- cubic Si(110) with an orthorhombic CsO(011) overlayer: r²SCAN+rVV10 work of separation 0.365 J/m², shortest distance across 3.85 Å, interface dipole -3.20 eV
- tetragonal Pb2ZrTiO6(100) [perovskite (110)] with a cubic AlP(100) overlayer: r²SCAN+rVV10 shortest distance across 1.70 Å
- hexagonal BeO(11-20) with a cubic ScAl3(100) overlayer: r²SCAN+rVV10 shortest distance across 2.20 Å, interface dipole 0.466 eV
- orthorhombic perovskite BaTiO3(010) on tetragonal ZnSiAs2(110): r²SCAN+rVV10 with HSE06 band edges valence offset (film less substrate) -3.41 eV, conduction offset (film less substrate) -1.59 eV
- Cmmm Nb5B6(010) on F-43m YNiSb(100): r²SCAN+rVV10 shortest distance across 2.17 Å, interface dipole 0.706 eV
- orthorhombic LaLuO3(001) with a cubic RhSi(110) overlayer, lattice match 2: r²SCAN+rVV10 (remark: this method failed a lab check: work of separation) work of separation 1.77 J/m²
- tetragonal TiH2(101) with a face-centered cubic Al(110) overlayer: r²SCAN+rVV10 work of separation 1.59 J/m², shortest distance across 1.84 Å, contact potential 0.0733 eV
- cubic Mg2Si(110) with an orthorhombic perovskite GdGaO3(001) overlayer: r²SCAN+rVV10 work of separation 1.83 J/m², shortest distance across 1.92 Å, interface dipole -0.330 eV